| Compound | Symmetry | Case | experiment | Method | Result |
|---|---|---|---|---|---|
| NaGaSe2 | P-3m1, no. 164 | - | - | PBEsol+SOC | computed smallest direct gap 1.060 eV |
| RbCd4P2As | R-3m, no. 166 | - | - | HSE06 | computed smallest direct gap 0.561 eV |
| wurtzite cadmium monoxide | P6_3mc, no. 186 | biaxially strained by +4.5% in the (10-10) plane | unstrained CdO (rock salt, Fm-3m): smallest direct gap 2.3 eV | HSE06 | computed smallest direct gap 0.995 eV; energy relative to the unstrained cell 20.88 meV/atom; mean in-plane stress, positive in tension 4.785 GPa |
| ordered AlSe0.5S0.5 | P3m1, no. 156 | - | - | r²SCAN+D3(BJ) | computed smallest direct gap 2.752 eV |
| Zn6HfO8 | Fm-3m, no. 225 | - | - | B1WC | computed smallest direct gap 2.648 eV |
| YHBrI | P6_3mc, no. 186 | - | - | rev-vdW-DF2 | computed smallest direct gap 3.309 eV |
| GaSb2O4Br | P4/mmm, no. 123 | - | - | LDA | computed smallest direct gap 1.630 eV |
| CsK2AsO4 | I-42m, no. 121 | at a pressure of 5 GPa | - | HSE06 | computed smallest direct gap 5.800 eV |
| zincblende zinc monoselenide | - | -3% uniaxial deformation along [111] | unstrained ZnSe (F-43m): band gap 2.7 eV (bulk) | DSH | computed smallest direct gap 2.736 eV |
| ordered Ga0.2Al0.8Sb | Cm, no. 8 | - | Ga0.2Al0.8Sb (alloy, F-43m): band gap 1.49 eV (300 K, cast ingot, p-type 8.6e17 to 2.8e18 cm-3, optical) | HSE06 | computed smallest direct gap 1.871 eV; hole mass (harmonic mean over directions) 0.177 m_e; shear modulus (Hill average) 33.21 GPa; Young's modulus (Hill average) 83.12 GPa; Poisson's ratio (Hill average) 0.251; Vickers hardness (empirical estimate) 5.015 GPa |
| orthorhombic perovskite yttrium indate | - | shear strain of +2.25% between the [001] and [010] directions | - | HISS | computed smallest direct gap 5.186 eV |
| thortveitite-type scandium digermanate | - | - | - | GW (G0W0@PBE) | computed smallest direct gap 6.601 eV |